{"compound": "porous OSG (SiCOH) network of composition Si27C18O45H54 with three Si atoms for every two methyl groups", "system": "one H2O molecule, at one cell's lowest site, centred 2.37 Å from the nearest atom of the undisturbed glass, closest contact H to O 2.02 Å, at rest", "method": "r2SCAN+rVV10", "remark": "the glass is a bond-switching model", "q_Bader(molecule) [e]": -0.01, "longest intramolecular bond length [angstrom]": 0.971, "Δr_max of the host atoms [angstrom]": 0.18, "strain energy E_strain of the host glass [eV]": 0.03}
{"compound": "amorphous SiO2 (densified)", "system": "one CH4 molecule, at one cell's bottleneck, in a ring of 7 Si and 7 O atoms, centred 1.84 Å from the nearest atom of the undisturbed glass, closest contact H to O 1.99 Å, at the transition state", "method": "r2SCAN+rVV10", "remark": "the glass is a bond-switching model", "q_Bader(molecule) [e]": 0.00, "longest intramolecular bond length [angstrom]": 1.081, "Δr_max of the host atoms [angstrom]": 0.68, "strain energy E_strain of the host glass [eV]": 1.71}
{"compound": "a-SiCN:H with 21 at.% H (modeled as Si46N32C26H28)", "system": "one Cl2 molecule, at one cell's lowest site, centred 1.77 Å from the nearest atom of the undisturbed glass, closest contact Cl to H 1.93 Å, at rest", "method": "r2SCAN+rVV10", "remark": "the glass is a bond-switching model; for the intact gas, which may also react with the glass", "q_Bader(molecule) [e]": -0.29, "internuclear distance of the molecule's bond [angstrom]": 2.118, "Δr_max of the host atoms [angstrom]": 0.58, "strain energy E_strain of the host glass [eV]": 0.60}
{"compound": "amorphous phosphosilicate with a 1:8 phosphorus-to-silicon atom ratio (represented by Si32P4O74)", "system": "one CH4 molecule, at one cell's lowest site, centred 2.99 Å from the nearest atom of the undisturbed glass, closest contact H to O 2.53 Å, at rest", "method": "r2SCAN+rVV10", "remark": "the glass is a bond-switching model", "q_Bader(molecule) [e]": 0.01, "longest intramolecular bond length [angstrom]": 1.092, "Δr_max of the host atoms [angstrom]": 0.29, "strain energy E_strain of the host glass [eV]": 0.02}
{"compound": "amorphous Si4O5N2", "system": "one CO2 molecule, at one cell's bottleneck, in a ring of 6 Si, 3 N and 3 O atoms, centred 1.77 Å from the nearest atom of the undisturbed glass, closest contact C to O 2.40 Å, at the transition state", "method": "r2SCAN+rVV10", "remark": "a learned potential made the glass; for the intact gas, which may also react with the glass", "q_Bader(molecule) [e]": -0.08, "longest intramolecular bond length [angstrom]": 1.170, "Δr_max of the host atoms [angstrom]": 0.64, "strain energy E_strain of the host glass [eV]": 0.61}
{"compound": "a-SiCN:H with 39 at.% H (modeled as Si36N22C28H54)", "system": "one triplet O2 molecule, at one cell's bottleneck, centred 2.04 Å from the nearest atom of the undisturbed glass, closest contact O to H 2.20 Å, at the transition state", "method": "r2SCAN+rVV10", "remark": "the glass is a bond-switching model; the search can miss sites where the gas takes an electron or reacts", "q_Bader(molecule) [e]": -0.07, "proportion of the isolated molecule's spin that remains localised on it": 0.97, "internuclear distance of the molecule's bond [angstrom]": 1.229, "Δr_max of the host atoms [angstrom]": 0.46, "strain energy E_strain of the host glass [eV]": 0.10}
{"compound": "amorphous SiOC (9 at.% C, no H, modeled as Si42C10O64)", "system": "one NH3 molecule, at one cell's lowest site, centred 2.31 Å from the nearest atom of the undisturbed glass, closest contact N to Si 2.00 Å, at rest", "method": "r2SCAN+rVV10", "remark": "the glass is a bond-switching model; for the intact gas, which may also react with the glass", "q_Bader(molecule) [e]": 0.08, "longest intramolecular bond length [angstrom]": 1.025, "Δr_max of the host atoms [angstrom]": 0.36, "strain energy E_strain of the host glass [eV]": 1.15}